Simulation summary

| Compound | System | Method | Remark | O 1s CLS relative to the substrate component [eV] |
|---|---|---|---|---|
| hydroxylated (0001) surface of hexagonal La₂O₃ with 10.0 OH groups per nm² | surface O atom (bonded to H and 2 La, and to Zr of the adsorbate; 0.2 Å above the adsorbate-free surface's top heavy atom) beside the adsorbed product of the step O-Zr(NEtMe)3* + H2O → O-Zr(NEtMe)2(OH)* + HNEtMe (earlier: Zr(NEtMe)4 binds at O-H and loses NEtMe as HNEtMe), coverage 0.83 × 10¹⁴ cm⁻² | HSE06 ΔSCF on r2SCAN+rVV10 geometries | its lab check passed, but had no case like this; one of several forms of this termination; the surface is metastable, as it has a lower form; the substrate's O line converged slowly; the product may have lower forms; a little less sure, as it converged slowly | 2.93 |